DFT results

| Crystal | Space group | System | Theory | Result | lab value |
|---|---|---|---|---|---|
| Y₅Ni₂Bi | I4/mcm, no. 140 | - | DFT-r2SCAN | mean atomic volume 25 A^3/atom | - |
| RbCuU₂V₂O₁₂ | P2₁/c, no. 14 | - | DFT-r2SCAN | formation energy -2.7 eV/atom | - |
| NbCoGe | Pnma, no. 62 | - | DFT-r2SCAN | mass density 8.89 g cm⁻³; cohesive energy per atom 5.41 eV/atom; density of states at the Fermi energy 0.33 per eV per atom | - |
| zircon lutetium vanadate | - | neutral O vacancy defect, oxygen chemical potential at its upper limit | r²SCAN+rVV10 | energy of formation 5.8 eV | - |
| Hf3TiPoTe | P4mm | - | r²SCAN+D4 | mass density 10.25 g cm⁻³; E_hull (compound itself excluded from the hull) 22 meV atom⁻¹; density of states at the Fermi energy 0.55 per eV per atom | - |
| Ti4Re3Pd | P4/mmm | (112) surface | DFT-r2SCAN | E_vac − E_F 4.6 eV | - |
| Cu₂Ga(01-12) slab | R3m, no. 160 | - | DFT-PBEsol | γ_surf 1.4 J/m² | - |
| R-diniobium pentoxide | - | - | DFT-HSE06 | calculated band gap E_g 3.7 eV | Nb2O5 (phase not stated): band gap 3.4 eV (n-type) |
| Pa2N3Te | P4/nmm | - | DFT-r2SCAN | formation energy -1.7 eV/atom | - |
| KSr₄GaAs₂Te₃ | P4₂/m, no. 84 | - | DFT-HSE06 | calculated lowest direct bandgap 2.18 eV; calculated band gap with SOC 1.87 eV | - |
| monoclinic dicopper tin trisulfide | - | - | r²SCAN+rVV10 | shear modulus 29 GPa; modulus of elasticity in tension 77 GPa | - |
| spinel CuRh2S4 | Fd-3m | (111) surface | DFT-r2SCAN | γ_surf 1.0 J/m² | - |